| crystal | case | method | remark | result |
|---|---|---|---|---|
| solid Zr(C5Me5)(CH6B)3 (CH6B has SMILES [BH3-]C) | crystal of discrete molecules, P43, 4 f.u. per primitive cell | r²SCAN-D4//rev-vdW-DF2 | the same calculation in rev-vdW-DF2 missed its lab check on differences between like compounds | magnitude of the static lattice energy (vibrations neglected) 96.2 kJ mol⁻¹; Δ_subH at 298 K (approximated by static Δ_subE − 2RT) 91.2 kJ mol⁻¹; van der Waals (D4) contribution to the static-lattice sublimation energy 65.9 kJ mol⁻¹ |
| solid C24H54O3Si3 (SMILES CC(C)(C)[Si]1(C(C)(C)C)O[Si](C(C)(C)C)(C(C)(C)C)O[Si](C(C)(C)C)(C(C)(C)C)O1) | molecular solid, space group: R3̄c, formula units per primitive cell: 2 | rev-vdW-DF2 | this method missed its lab check on differences between like compounds; this functional's sublimation energies depend on the pseudopotentials | magnitude of the static lattice energy (vibrations neglected) 152.8 kJ mol⁻¹; Δ_subH at 298 K (approximated by static Δ_subE − 2RT) 147.9 kJ mol⁻¹; intermolecular cohesive energy (molecules fixed in their crystal conformation) 156.6 kJ mol⁻¹; ΔE_relax (isolated molecule, crystal geometry → optimized geometry) -3.8 kJ mol⁻¹ |
| the sublimation In2(C2H6NO)2(Me)4(s) → In2(C2H6NO)2(Me)4(g) (C2H6NO has SMILES CN(C)[O-]) | molecular crystal, space group P21/c, 2 formula units per primitive cell, hypothetical packing copied from the Ga analogue | rev-vdW-DF2 | this method missed its lab check on differences between like compounds; the real compound may be bridged, and far less volatile; this functional's sublimation energies depend on the pseudopotentials | magnitude of the static lattice energy (vibrations neglected) 108.5 kJ mol⁻¹; heat of sublimation at 298 K 103.6 kJ mol⁻¹; intermolecular cohesive energy (molecules fixed in their crystal conformation) 112.4 kJ mol⁻¹; ΔE_relax (isolated molecule, crystal geometry → optimized geometry) -3.9 kJ mol⁻¹ |
| sublimation Li2(hmds)2(C4H10O)2(s) → Li2(hmds)2(C4H10O)2(g) (C4H10O has SMILES CCOCC) | molecular solid, space group: P4̄n2, formula units per primitive cell: 2 | r²SCAN-D4//rev-vdW-DF2 | the same calculation in rev-vdW-DF2 missed its lab check on differences between like compounds | magnitude of the static lattice energy (vibrations neglected) 131.6 kJ mol⁻¹; Δ_subH at 298 K (approximated by static Δ_subE − 2RT) 126.6 kJ mol⁻¹; van der Waals (D4) contribution to the static-lattice sublimation energy 93.2 kJ mol⁻¹ |
| solid Al(C3H9As)Br3 (C3H9As has SMILES C[As](C)C) | molecular crystal, space group P21/m, 2 formula units per primitive cell, hypothetical packing copied from the Ga analogue | r²SCAN+rVV10//rev-vdW-DF2 | the same calculation in rev-vdW-DF2 missed its lab check on differences between like compounds | magnitude of the static lattice energy (vibrations neglected) 104.6 kJ mol⁻¹; heat of sublimation at 298 K 100.1 kJ mol⁻¹ |
| solid Ru(C5H4Me)2 | molecular solid, P21/c, 4 f.u. per primitive cell, assumed isostructural with the iron analogue | rev-vdW-DF2 | this method missed its lab check on differences between like compounds; this functional's sublimation energies depend on the pseudopotentials | magnitude of the static lattice energy (vibrations neglected) 93.8 kJ mol⁻¹; heat of sublimation at 298 K 88.8 kJ mol⁻¹; intermolecular cohesive energy (molecules fixed in their crystal conformation) 95.1 kJ mol⁻¹; ΔE_relax (isolated molecule, crystal geometry → optimized geometry) -1.3 kJ mol⁻¹ |
| sublimation 1/2 Al2(C5H10N)2H4(s) → AlC5H12N(g) (C5H10N has SMILES C1CC[N-]CC1) | molecular solid, space group: P21/c, formula units per primitive cell: 2 | r²SCAN+rVV10//rev-vdW-DF2 | the same calculation in rev-vdW-DF2 missed its lab check on differences between like compounds | magnitude of the static lattice energy (vibrations neglected) 179.6 kJ mol⁻¹; heat of sublimation at 298 K 173.1 kJ mol⁻¹ |
| sublimation 1/2 Cu2(C10H22N3)2(s) → CuC10H22N3(g) (C10H22N3 has SMILES CC(C)N=C([N-]C(C)C)NC(C)C) | molecular solid, space group: C2/c, formula units per primitive cell: 2 | r²SCAN+rVV10//rev-vdW-DF2 | the same calculation in rev-vdW-DF2 missed its lab check on differences between like compounds | magnitude of the static lattice energy (vibrations neglected) 319.0 kJ mol⁻¹; Δ_subH at 298 K (approximated by static Δ_subE − 2RT) 314.0 kJ mol⁻¹ |